ωB97M-V//ωB97X-D3(BJ) predicts that TiHF2⁺ formation from gas-phase TiH2F2 (e⁻ + TiH2F2 → TiHF2⁺ + H + 2e⁻) (remark: not checked against measurements) has a thermodynamic energy threshold E_thr at 0 K of 11.38 eV.
r²SCAN-D4//ωB97X-D3(BJ) predicts that the reaction MoHCl(g) + e⁻ → MoH⁺(g) + Cl⁻(g) + e⁻ (remark: not checked against measurements) has a thermodynamic energy threshold E_thr at 0 K of 8.25 eV.
r²SCAN-D4//ωB97X-D3(BJ) gives gas-phase negative ion formation via e⁻ + AlCl(NH3) → Al(NH3) + Cl⁻ (remark: not checked against measurements; a structure keeps a stray imaginary mode) a thermodynamic energy threshold E_thr at 0 K of 1.52 eV.
B2GP-PLYP-D3(BJ)//ωB97X-D3(BJ) predicts that the gas-phase dissociative electron attachment e⁻ + NEt2 → NEt⁻ + C2H5 (parent molecule: diethylaminyl radical) (remark: not checked against measurements) has a thermodynamic energy threshold E_thr at 0 K of 2.85 eV.
B2GP-PLYP-D3(BJ)//ωB97X-D3(BJ) gives the gas-phase dissociative ionization e⁻ + MoMeCl3 → MoCl3 + CH3⁺ + 2 e⁻ (remark: not checked against measurements) a thermodynamic energy threshold E_thr at 0 K of 12.10 eV.
B2GP-PLYP-D3(BJ)//ωB97X-D3(BJ) predicts that the gas-phase dissociative electron attachment e⁻ + SiF2(OiPr) → SiF2 + OiPr⁻ (remark: not checked against measurements) has a thermodynamic energy threshold E_thr at 0 K of 1.24 eV.
B2GP-PLYP-D3(BJ)//ωB97X-D3(BJ) predicts that the gas-phase ion-pair formation e⁻ + YCl3(OMe2) → YCl2(OMe2)⁺ + Cl⁻ + e⁻ (remark: not checked against measurements) has a thermodynamic energy threshold E_thr at 0 K of 7.55 eV.
r²SCAN-D4//ωB97X-D3(BJ) gives the gas-phase dissociative electron attachment e⁻ + AlCpMe2 → AlCpMe + CH3⁻ (remark: not checked against measurements) a thermodynamic energy threshold E_thr at 0 K of 3.15 eV.